Calculated properties

[r2SCAN with a full core hole] glassy InGaZnO4, O atom (neighbours Ga at 1.90 Å (which has 4 O), Ga at 1.90 Å (4 O), Zn at 2.09 Å (4 O), Zn at 2.20 Å (5 O); 2.72 Å from the defect) at an O vacancy (charge +2; the missing O was bonded to 1 Ga and 3 Zn; nearest metals Zn at 2.1 Å, Zn at 2.6 Å, Zn at 2.7 Å, Ga at 2.9 Å and In at 3.5 Å), 1 eV broadening applied, energy calibrant: measured ZnO peak (remark: not checked against measurements; a learned potential made the glass): O K-edge absorption intensity at the top of peak 1 of 3 (as a cross section) = 0.97 Mb, O K-edge absorption cross section at the 2nd of 3 peaks = 0.90 Mb, σ_abs at the 3rd of 3 O K-edge peaks = 0.57 Mb